Calculated properties

AlH(acac) adsorbed on Al-terminated θ-CuAl2(001), acac: acetylacetonate / rev-vdW-DF2 (remark: the surface itself rearranges) / shortest bond from adsorbate Al to surface Al: 2.60 Å / shortest bond from adsorbate O to surface Al: 1.84 Å / shortest bond from adsorbate C to surface Al: 2.10 Å / longest C-C bond length within the adsorbate: 1.52 Å / longest Al-O bond length within the adsorbate: 1.89 Å / longest C-O bond length within the adsorbate: 1.51 Å
Al(CH₃)₂Cl adsorbate on the Al/Sc-terminated Al₃Sc(111) facet / rev-vdW-DF2 (remark: some starts fell apart, so it may be short-lived) / shortest bond from adsorbate Al to surface Al: 2.93 Å / shortest bond from adsorbate Al to surface Sc: 3.22 Å / shortest bond from adsorbate Cl to surface Sc: 2.55 Å / Al-C bond length within the adsorbate: 1.98 Å / Al-Cl bond length within the adsorbate: 2.29 Å